DFT results

| compound | symmetry | system | method | remark | result |
|---|---|---|---|---|---|
| amorphous Si3N4, surface groups: 4.3 NH2/nm² + 4.3 NH/nm² | - | HfCl4 adsorbed on a full inhibitor layer of pivalic acid (bound by tBuCOOH + NH2* → C5H9O2* + NH3; 3.4 per nm²), less one molecule per cell,, 1.16 nm² of surface per supercell | HSE06-D3(BJ)//r2SCAN+rVV10 | not checked against measurements; one patch of a glass that a learned potential made; the slab has a lower form | adsorption energy for molecular (undissociated) adsorption, negative if favourable -1.48 eV |
| pristine Mo(110) | - | reaction NH3 → NH2* + H*, 1.12 nm² of surface per supercell | rev-vdW-DF2//r2SCAN+rVV10 | r2SCAN+rVV10 missed its lab check on barriers | ΔE‡ (from the adsorbed state) 0.76 eV; apparent activation energy relative to the separated reactants -0.36 eV |
| amorphous In-Ga-Zn oxide (In:Ga:Zn = 2:1:1) | - | O atom (bonded to 2 In and 1 Ga; 2.79 Å from the defect) at interstitial H (charge -1; as H on metal; nearest metals Ga at 1.8 Å, In at 2.0 Å, Zn at 2.5 Å, In at 3.1 Å and Ga at 3.2 Å) | DFT-r2SCAN | not checked against measurements; a learned potential made the glass; usually not the lowest form at this charge; without the cell's charged background, about 0.2 eV higher per unit of positive charge; with the core hole its sign may differ | O 1s XPS binding energy shift (initial-state approximation) referenced to the mean of all O sites in the defect-free film 0.02 eV; initial-state O 1s core-level binding energy shift relative to the same atom in the defect-free structure -0.08 eV |
| Ti adatom on the Si-terminated C54 TiSi2(111) surface | - | ideal cut, with a the shortest axis and c the longest | PBEsol + transition-state theory with r2SCAN vibrations | the same calculation in r2SCAN missed its lab check on pure metals' adatoms; a lower path may exist; uses lower magnetic states in which it wasn't relaxed; another, rearranged cut of this plane is lower; the path runs obliquely to this direction | log10[Dd (cm²/s)] along [-110] at T = 300 °C -16.6; base-10 logarithm of the surface mass-transport coefficient δD in cm³ s⁻¹ in the [-110] direction at 100 °C, stoichiometric material -50.5; base-10 logarithm of the surface mass-transport coefficient δD in cm³ s⁻¹ in the [-110] direction at 300 °C, stoichiometric material -36.3; base-10 logarithm of the surface mass-transport coefficient δD in cm³ s⁻¹ in the [-110] direction at 400 °C, stoichiometric material -32.4 |
| the reaction Ru(CH3)Cp(CO)2* → RuCp(CO)2* + CH3* on Ru(0001) | - | - | optB88-vdW//rev-vdW-DF2 | the same calculation in rev-vdW-DF2 missed its lab check; it probably has a faster way to split | transition-state energy relative to the adsorbed reactant 0.44 eV; ETS − E(gas-phase reactant) -2.20 eV |
| gaseous WH2Cl⁺ | - | triplet, cation of: chlorodihydridotungsten | ωB97X-D3(BJ) | - | tungsten–hydrogen distance (centre to ligand) 1.681 Å; W-Cl internuclear distance 2.144 Å; ∠Cl–W–H 111 degrees; H–W–H angle 114 degrees |
| initially clean NiSi(010) (Pnma setting, b the shortest axis) after adsorption of 14.2 Cl/nm² | - | reaction Cl(g) → Cl(surface), periodic surface cell, 1.13 nm² in area | r2SCAN+rVV10 | not checked against measurements; a rebuilt layer, which a real surface needn't reach; the starting surface has a lower form | cumulative average reaction energy up to this coverage, starting from zero -3.16 eV |
| a-InGaZnO (In:Ga:Zn = 3:1:2) | - | O atom (bonded to 2 In and 2 Zn; 3.40 Å from the defect) at an O vacancy (charge 0; the missing O was bonded to 2 In and 1 Ga; nearest metals In at 1.7 Å, In at 2.3 Å, Ga at 2.4 Å, Ga at 3.1 Å and Zn at 3.5 Å) | HSE06 on r2SCAN geometries | such values missed their lab check; a learned potential made the glass; it may ionize in a larger cell; the sign means little, as η is near 1 | NQCC C_Q for ¹⁷O 2.17 MHz |
| adsorbed CH3CH2CH2C on Co(0001) | - | - | rev-vdW-DF2 | this method missed its lab check | formation energy with CH4(g) and H2(g) as reference states 2.43 eV |
| ferroelectric orthorhombic (Pca2_1) Hf0.5Zr0.5O2 with 1.56% uncompensated oxygen vacancies (per O site) | - | Hf16Zr16O63 SQS (one configuration), (001) film, in-plane strain -2% biaxial, single domain, long axis labelled 1, polarization axis labelled 3 with its sense taken from the fluorite parent | DFT-r2SCAN | not checked against measurements | substrate-clamped piezoelectric constant d33,f in the out-of-plane direction -2.18 pm/V |
| low-density a-InGaZnO4 model with ρ = 5.53 g·cm⁻³ | - | O atom (of a hydroxyl; neighbours Ga at 1.87 Å (which has 4 O), In at 2.24 Å (6 O); H at 1.019 Å; 1.02 Å from the defect) at interstitial H (charge -1; as a hydroxyl; nearest metals Ga at 2.2 Å, Zn at 2.4 Å, In at 2.7 Å, Ga at 2.8 Å and Zn at 2.9 Å) | HSE06 on r2SCAN geometries | such values missed their lab check; a learned potential made the glass; metals trap two of the electrons, and in HSE06 such forms are almost never as stable as charge +1; includes a lasting rearrangement of the glass | NQCC C_Q for ¹⁷O 6.10 MHz; EFG asymmetry parameter η 0.21 |
| reaction Sc(OH)2(g) + e⁻ → Sc(OH)(g) + OH⁻(g) | - | - | r2SCAN-D4//ωB97X-D3(BJ) | not checked against measurements | thermochemical threshold at 0 K 3.60 eV |
| zinc-blende InP | - | V_In, N↑ − N↓ equivalent to 2 μB at q = -1 and 1 μB at q = -2 | DD-r2SCAN | the same atoms are lower as another defect; the spin is unsure; such values missed their lab check | Eem^vert (e⁻ capture, initial q = -1) 0.38 eV; optical ionization energy (vertical) for hole detrapping from charge -1 1.10 eV |
| amorphous Ta2O5 with 4.7 OH per 100 Å² of surface | - | full inhibitor layer of 3-hexyne (bound by hexyne + H* → C6H11*), surface cell area 1.27 nm², 3.1 molecules nm⁻² | r2SCAN+rVV10 | one patch of a glass that a learned potential made; the slab has a lower form; this layer may not form | largest pinhole diameter after desorption of the least strongly bound molecule 3.7 Å; fractional coverage based on van der Waals radii 0.94; diameter of the largest gap in the layer 1.1 Å; mean height of the topmost atoms of the molecules above the surface 3.9 Å |
| formation of SiCl* and iPr-amd* from SiClN(C(CH3)(NCH(CH3)2))(CH(CH3)2)* on the CoSi(100) surface terminated by Co and Si atoms | - | iPr-amd: N,N'-diisopropylacetamidinate | RPBE//rev-vdW-DF2 | not checked against measurements | reaction energy at infinite separation of the adsorbed species -0.43 eV |
| amorphous In-Ga-Zn oxide (In:Ga:Zn = 10:1:1) | - | In atom (bonded to 6 O; 3.22 Å from the defect) at interstitial H (charge -1; as a hydroxyl; nearest metals In at 2.6 Å, Ga at 2.6 Å, Ga at 2.8 Å, In at 2.8 Å and In at 3.1 Å) | DFT-r2SCAN | such values missed their lab check, which had only other elements; a learned potential made the glass; it may ionize in a larger cell; metals trap two of the electrons, and in HSE06 such forms are almost never as stable as charge +1; includes a lasting rearrangement of the glass | ¹¹⁵In NQCC (C_Q) -236 MHz; EFG asymmetry parameter η 0.54 |
| reaction Rh(C2H4)2Cp(g) + SiHCl3(g) + 3/2 H2(g) → RhSi(s) + CpH(g) + 2 C2H4(g) + 3 HCl(g) | - | - | ωB97M(2) with measured sublimation enthalpies and rev-vdW-DF2's formation energy of the solid | the same calculation in ωB97M-V missed its lab check | ΔH_298K for the reaction 1.06 eV |
| isolated slab with 5 metal-atom layers built from bulk P42/nmc ZrO2 in the (101) orientation | - | Miller indices based on a 3.6 × 3.6 × 5.2 Å unit cell, each surface carrying 1 extra O in peroxide form per 45 Å² cell | one-shot HSE06 on r2SCAN+rVV10 orbitals and geometries | not checked against measurements; the k-mesh can miss a band edge | bulk-referenced electron affinity (average of the two surfaces) 3.12 eV |
| isolated neutral Mg–Ba atom pair | - | lowest state found, E(AB) − E(A) − E(B) | scalar-relativistic LDA | not checked against measurements | interaction energy ΔE_int at 1.1 Å 87.25 eV; interaction energy ΔE_int at 1.2 Å 63.84 eV; interaction energy ΔE_int at 1.3 Å 46.61 eV; interaction energy ΔE_int at 1.4 Å 33.72 eV; interaction energy ΔE_int at 1.5 Å 24.35 eV; interaction energy ΔE_int at 1.6 Å 17.63 eV |
| the aqueous equilibrium [SbF(OH)3]⁻ + HF ⇌ [SbF2(OH)2]⁻ + H2O | - | - | ωB97M-V/SMD//B3LYP-D4 with 12 explicit outer waters plus a DLPNO-CCSD(T) correction found without them | not checked against measurements, and ωB97M-V/SMD's mean absolute error on binding constants is 1.8 log units | log_10 K (25 °C) 5.6 |
| a-InGaZnO (In:Ga:Zn = 1:2:1) | - | Ga atom (bonded to 4 O; 3.72 Å from the defect) (the higher in shift of 2 such) at an O vacancy (charge 0; the missing O was bonded to 3 In and 1 Ga; nearest metals In at 1.3 Å, Ga at 2.0 Å, In at 2.4 Å, In at 2.5 Å and Zn at 3.1 Å) | DFT-r2SCAN | not checked against measurements; a learned potential made the glass; with the core hole its sign may differ | Ga 1s XPS binding energy shift (initial-state approximation) referenced to the mean of all Ga sites in the defect-free film 0.24 eV; initial-state Ga 1s core-level binding energy shift relative to the same atom in the defect-free structure 0.53 eV |
| the aqueous cleavage of the Ge-O bond of GeH3-OH by H2O2 (keeping its O-O bond) | - | 3 further explicit waters, etchant at 1 mol/L, associative path | ωB97M-V/SMD//B3LYP-D4 | this method missed its lab check; no saddle was found, so a constrained structure stands in for it | electronic energy of TS2 (Ge-O bond cleavage) relative to the separated reactants -7.3 kJ/mol |
| reactant complex of the gas-phase ligand exchange RhCl(CO)2 + Al(N(CH3)2)3 → Rh(N(CH3)2)(CO)2 + Al(N(CH3)2)2Cl | - | multiplicity: singlet | PBE0-D3(BJ)//ωB97X-D3(BJ) | not checked against measurements | ΔH_298 with respect to the isolated reactants -161.3 kJ/mol |
| an isolated pair of neutral Ar and Sb atoms | - | lowest electronic state found, relative to the separate atoms | scalar-relativistic ωB97M-V | not checked against measurements | interaction energy ΔE_int at 3.25 Å 0.144 eV; interaction energy ΔE_int at 3.5 Å 0.053 eV; interaction energy ΔE_int at 3.75 Å 0.013 eV |
| the gas-phase dissociation Ti(NEtMe) → Ti + NEtMe | - | - | r2SCAN-D4//ωB97X-D3(BJ) | not checked against measurements; a ground state's spin is unsure | BDE(0 K) 3.46 eV |
| decomposition of chemisorbed or physisorbed AlH(CH3)Cl to surface-bound Al(CH3)Cl and H on Al/Co-terminated CoAl(110) | - | - | harmonic transition-state theory on RPBE//rev-vdW-DF2 | - | base-10 logarithm of the per-site reverse rate constant in s⁻¹ at 300 °C and unit coverages 11.5; log10 of the reactive sticking probability at 300 °C 0.0 |
| Sr4Bi3 | I-43d | crystal structure from r2SCAN | LAK + Boltzmann transport with a constant mean free path | not checked against measurements; without dispersion, so weakly bound layers or chains may lie too far apart | relative resistivity change in a transverse magnetic field (orbital effect, averaged over three axes, B times mean free path of 100 T nm) 0.74 %; relative resistivity change in a transverse magnetic field (orbital effect, averaged over three axes, B times mean free path of 1000 T nm) 13 %; orbital LMR at B × MFP = 100 T nm (mean of three axes) 0.72 %; orbital LMR at B × MFP = 1000 T nm (mean of three axes) 7.5 % |
| rutile TiO2 with 5 Ge for Ti in 8 formula units | - | one quasi-random cell, stress-free, space group Immm, the ideal rutile cell's axes a ≤ b | PBEsol on r2SCAN+rVV10 geometries | not checked against measurements | mean Born effective charge Z*aa of O -2.44 e; mean oxygen dynamical effective charge along the b axis -2.44 e; average Born effective charge of O along the c axis -2.76 e |
| amorphous In-Ga-O with In:Ga = 3:1 | - | O atom (bonded to 1 In and 2 Ga at 1.85 to 2.20 Å), pristine structure from quench run 3 | HSE06 on r2SCAN geometries | such values missed their lab check; a learned potential made the glass | NQCC C_Q for ¹⁷O 4.57 MHz |
| La4Al5Br2 | Cmmm | r²SCAN geometry, c < a < b setting | r2SCAN with spin–orbit coupling | - | G/A (ballistic) across (001) 0.191 ×10¹⁵ S/m²; G/A (ballistic) across (100) 0.121 ×10¹⁵ S/m²; G/A (ballistic) across (010) 0.127 ×10¹⁵ S/m²; G/A (ballistic) across (110) 0.134 ×10¹⁵ S/m²; G/A (ballistic) across (101) 0.188 ×10¹⁵ S/m²; G/A (ballistic) across (011) 0.190 ×10¹⁵ S/m² |
| amorphous In2O3 | - | O atom (bonded to 4 In; 3.65 Å from the defect) at an O vacancy (charge +2; the missing O was bonded to 3 In; nearest metals In at 2.1 Å, In at 2.1 Å, In at 2.3 Å, In at 3.5 Å and In at 3.6 Å) | LAK on r2SCAN geometries | such values missed their lab check; a learned potential made the glass; includes a lasting rearrangement of the glass | NQCC C_Q for ¹⁷O -1.94 MHz |
| reaction Cu(hfac)(vtms)* → Cu(CF3C(O)CC(CF3)O)(vtms)* + H* on Al-terminated θ-CuAl2(001) precovered with 5.5 CH3 per nm² | - | 1.83 nm² cell, hfac: hexafluoroacetylacetonate, vtms: vinyltrimethylsilane, SiC5H12 | harmonic transition-state theory on optB88-vdW//rev-vdW-DF2 | the same calculation in rev-vdW-DF2 missed its lab check on clean surfaces' barriers; the surface itself rearranges; the layer rearranges into a higher form than its reference, and a lower one may exist; it may split as it lands; may be too fast, as any rise to the separated fragments isn't counted | log10 of the forward rate coefficient in s⁻¹ at 200 °C -7.9; log10 of the forward rate coefficient in s⁻¹ at 300 °C -4.2; log10 of the forward rate coefficient in s⁻¹ at 400 °C -1.5 |